Calculated properties

- an N vacancy near the interface of Si3N4 on the polar faces of Al0.25Ga0.75N, 1.4 Å into the Al0.25Ga0.75N from interface 1, the metal face, (0001), of Al0.25Ga0.75N against Si3N4, at a site bonded to 4 Ga: TASK (remark: one site in one model; the same calculation in HSE06 missed its lab check) (+3/+1) charge transition level above the VBM of Al0.25Ga0.75N 0.11 eV, (+1/0) charge transition level above the VBM of Al0.25Ga0.75N 2.85 eV, (0/-1) charge transition level above the VBM of Al0.25Ga0.75N 3.09 eV
- missing N atom near the interface of an Al2O3 film on Al0.25Ga0.75N(0001), in Al0.25Ga0.75N, 3.5 Å from interface 2 (Al0.25Ga0.75N (000-1), N face, against Al2O3), 4 Ga neighbours: HISS (remark: one site in one model; not converged with the cell's size; the same calculation in HSE06 missed its lab check) (+3/+1) charge transition level above the VBM of Al0.25Ga0.75N 1.53 eV
- V_Ga near the interface of SiO2 on polar Al0.25Ga0.75N surfaces, depth 5.8 Å into Al0.25Ga0.75N from interface 1 (metal-face Al0.25Ga0.75N(0001)/SiO2 interface), bonded to 4 N: DFT-HSE06 (remark: one site in one model; a metastable level; a broken-symmetry spin state; this method missed its lab check) (+1/0) charge transition level above the VBM of Al0.25Ga0.75N 0.64 eV, Ec − E(+1/0), Al0.25Ga0.75N 3.07 eV, E(+1/0) − EV, with EV of amorphous SiO2 1.54 eV, trap level (+1/0) below EC of a-SiO2 5.93 eV